First-principles data

Q: What does r²SCAN give for Li$_2$ZrP$_2$ (space group P$\bar{3}$m1, No. 164)?
A: The volume is 17 Å³/atom.

Q: What does r²SCAN give for La3SbSe2 (space group C2/m)?
A: The volume is 31 Å³/atom.

Task: estimate the r²SCAN, quasi-harmonic to first order result for Zr$_6$GaC$_4$ (space group Cmcm, No. 63).
Answer: mean linear thermal expansion at 300 K by r2SCAN 6.04 10⁻⁶/K, mean linear thermal expansion from 300 to 1000 K by r2SCAN 6.9 10⁻⁶/K, mean Grüneisen parameter at 300 K by r2SCAN 1.40 and thermal pressure coefficient at 300 K by r2SCAN 3.11 MPa/K

Q: What does r²SCAN+rVV10 give for Sb3Se2 (space group C2/m)?
A: The density is 6.22 g/cm³, the energy above competing phases is 64 meV/atom, the cohesive energy is 2.89 eV/atom and the states at Fermi level is 0.34 per eV per atom.

Q: What does HSE give for stannite Cu2CdSnS4 (space group I-42m)?
A: The lattice thermal conductivity along a at 300 K by the Boltzmann equation in HSE06 is 6.66 W/(m K), the lattice thermal conductivity along b at 300 K by the Boltzmann equation in HSE06 is 6.66 W/(m K), the lattice thermal conductivity along c at 300 K by the Boltzmann equation in HSE06 is 5.76 W/(m K), the free path beyond which half of the heat is carried at 300 K by the Boltzmann equation in HSE06 is 164.0 nm, the mean lattice thermal conductivity with one isotope of each element at 300 K by the Boltzmann equation in HSE06 is 6.43 W/(m K) and the share of the heat-carrying phonons' scattering that is by four-phonon collisions at 300 K by the Boltzmann equation in HSE06 is 22.0 %.

Q: What does r²SCAN give for CaYIn (space group P63/mmc)?
A: The shear modulus is 32 GPa and the Young's modulus is 78 GPa.

Q: What does HSE06, on the structure from r²SCAN+U give for NaMnVO4 (space group Pnma)?
A: The electronic permittivity is 3.79.

Q: What does r²SCAN give for TiMoN$_2$ (10$\bar{1}$1) (space group P6$_3$/mmc, No. 194)?
A: The work function is 3.9 eV.

Q: What does r²SCAN+rVV10 give for P$_2$TeSe$_2$ (100) (space group C2/m, No. 12)?
A: The surface energy is 0.2 J/m2.

Q: What does r²SCAN give for TaRu3 (space group Pm-3m)?
A: The net magnetic moment is 0.0 μB/atom.

Q: What does r²SCAN give for Sc$_3$GeTe$_2$ (102) (space group Fddd, No. 70)?
A: The work function is 3.6 eV.

Task: estimate the r²SCAN result for Mg$_7$Ga (space group P$\bar{6}$m2, No. 187).
Answer: net magnetic moment 0.0 μB/atom

Q: What does r²SCAN give for MnBO$_3$ (space group C2/c, No. 15)?
A: The density is 4.17 g/cm³, the energy above competing phases is 8 meV/atom and the cohesive energy is 5.91 eV/atom.

Q: What does r²SCAN give for SmFe2Co2B (space group Cmm2)?
A: The volume is 13 Å³/atom.

Q: What does r²SCAN give for CaAg$_{10}$Zn$_2$ (110) (space group Fmmm, No. 69)?
A: The work function is 4.0 eV.

Task: estimate the Ziman's formula (on r²SCAN's electron-phonon coupling, with PBEsol's spin-orbit correction) result for Ta3Cu2 (space group I4/mmm).
Answer: rise of the phonon-limited resistivity with temperature at 300 K in r2SCAN, with any correction for spin-orbit coupling 0.355 % per K

Q: What does r²SCAN give for Ba$_2$BiInSe$_5$ (space group Cmc2$_1$, No. 36)?
A: The electronic permittivity is 7.35.

Task: estimate the r²SCAN+rVV10 result for Cs$_2$NaSbBr$_6$ (space group Fm$\bar{3}$m, No. 225).
Answer: density-of-states mass of the electrons 1.16 mₑ, density-of-states mass of the holes 6.93 mₑ, electrons' least distance to the next band, among the states near their edge 0.97 eV, electron mass in the lightest direction 0.46 mₑ, electron mass in the heaviest direction 0.46 mₑ and distance from the electrons' edge to the other spin's 0.00 eV

Task: estimate the r²SCAN result for Y3Rh4Hg (space group R-3m).
Answer: volume 19 Å³/atom

Q: What does HSE give for La$_2$Zr$_2$O$_5$S$_2$ (space group I4/mmm, No. 139) (wavelength: 589)?
A: The refractive index at 589 nm on HSE06's bands is 2.20 and the birefringence at 589 nm on HSE06's bands is 0.010.

Task: estimate the r²SCAN result for thiospinel Ni$_2$CoS$_4$.
Answer: net magnetic moment 0.1 μB/atom

Q: What does HSE06, on the structure from r²SCAN+U, of the electrons alone, at long wavelengths give for langasite-type Ba$_3$Fe$_3$SbSi$_2$O$_{14}$?
A: The refractive index is 1.845 and the birefringence is 0.043.

Task: estimate the HSE06+D3 result for ThTe3 (space group P21/m).
Answer: volume 33 Å³/atom

Q: What does r²SCAN, from the optical spectrum give for InZr$_2$S$_4$ (space group P2/m, No. 10)?
A: The plasma energy of the free electrons is 2.78 eV.